Computed values

With DFT (LDA), we obtain for hexagonal La2GaAl2Ge (P-6m2) a D(E) averaged from about 0.2 eV below to about 0.2 eV above EF of 0.459 states/eV per atom. With DFT (r2SCAN), we obtain for trigonal Mn2Fe3Al4 (P-3m1) (at 12 gigapascals) a D(E) averaged from about 0.2 eV below to about 0.2 eV above EF of 0.460 states/eV per atom, a spin polarisation in the vicinity of the Fermi level of -13.98 % and a maximum local spin moment of 3.026 μ_B. With HISS, we obtain for tetragonal Ti2Cu3 (I4/mmm) (applied [001]–[100] shear of +2.25%) a D(E) averaged from about 0.2 eV below to about 0.2 eV above EF of 0.374 states/eV per atom, a spin polarisation in the vicinity of the Fermi level of -10.15 % and a maximum local spin moment of 0.795 μ_B. Calculations on tetragonal CoIn6 (P4/mmm) with BEEF-vdW yield a D(E) averaged from about 0.2 eV below to about 0.2 eV above EF of 0.634 states/eV per atom. Calculations on trigonal Pt2Al3 (P-3m1) with EV93 yield a D(E) averaged from about 0.2 eV below to about 0.2 eV above EF of 0.174 states/eV per atom. Calculations on Y4InTe2S (I4/mmm) with vdW-DF2 yield a D(E) averaged from about 0.2 eV below to about 0.2 eV above EF of 0.327 states/eV per atom. With DFT (r2SCAN), we obtain for ReCoIn (I4mm) (on the lattice of MnCoIn) a D(E) averaged from about 0.2 eV below to about 0.2 eV above EF of 1.137 states/eV per atom and an average vF of 2.465 10⁵ m/s. Calculations on MnCo2In (Fm-3m) with OFR2 yield a D(E) averaged from about 0.2 eV below to about 0.2 eV above EF of 0.862 states/eV per atom, an average vF of 2.190 10⁵ m/s, a spin polarisation in the vicinity of the Fermi level of 11.50 % and a maximum local spin moment of 3.025 μ_B. Calculations on tetragonal LiZrPt2 (P4/mmm) (constrained to the LiNbPt2 lattice) with TM yield a D(E) averaged from about 0.2 eV below to about 0.2 eV above EF of 0.633 states/eV per atom. With rev-vdW-DF2, we obtain for monoclinic Pt3SSe3Te2 (Cm) a D(E) averaged from about 0.2 eV below to about 0.2 eV above EF of 0.295 states/eV per atom. With rev-vdW-DF2, we obtain for monoclinic Ti2PdNiSi4 (Pm) (-3.6% [010] uniaxial strain) a D(E) averaged from about 0.2 eV below to about 0.2 eV above EF of 0.427 states/eV per atom. Calculations on orthorhombic YNiAg (Pmma) with TM yield a D(E) averaged from about 0.2 eV below to about 0.2 eV above EF of 0.726 states/eV per atom. Calculations on trigonal FeCoAl (P3m1) with TASK yield a D(E) averaged from about 0.2 eV below to about 0.2 eV above EF of 0.718 states/eV per atom, a spin polarisation in the vicinity of the Fermi level of -54.57 % and a maximum local spin moment of 2.813 μ_B. Calculations on tetragonal Fe2PtCoNi4 (P4/mmm) with mBEEF yield a D(E) averaged from about 0.2 eV below to about 0.2 eV above EF of 0.507 states/eV per atom, a spin polarisation in the vicinity of the Fermi level of -44.32 % and a maximum local spin moment of 3.213 μ_B. Calculations on tetragonal LuFeNS (P4/mmm) with OFR2 (remark: not the ground state) yield a D(E) averaged from about 0.2 eV below to about 0.2 eV above EF of 0.816 states/eV per atom, an average vF of 2.765 10⁵ m/s, a spin polarisation in the vicinity of the Fermi level of -62.18 % and a maximum local spin moment of 2.960 μ_B. Calculations on ScCuNiGe2 (I-4m2) with DFT (LDA) yield a D(E) averaged from about 0.2 eV below to about 0.2 eV above EF of 0.419 states/eV per atom.